Computed values

Q: What does SevenNet-0 (machine-learned potential) give for RuPd2NiGe2(100) [P4/nmm, no. 129] (3.6 Å thick film)?
A: The specific surface energy is 1.4 J m⁻².

Q: What does PBE+D4 give for the (010) surface of Mg2ZnO3 [Immm] (8.6 Å film) (remark: doubtful: it includes the strain energy of another functional's geometry)?
A: The specific surface energy is 1.1 J m⁻².